Computed values

Q: What does PBE give for Pb5CdTe6 (space group C2/m, monoclinic) (uniaxial [010] strain of +3%)?
A: The length of lattice vector a is 23.51 angstrom, the lattice parameter b is 4.734 angstrom, the c is 7.897 angstrom, the density is 7.647 g/cm^3, the mean distance to the closest neighbouring atom is 3.187 angstrom and the distance from cadmium to the closest atom in its first coordination shell is 3.079 angstrom.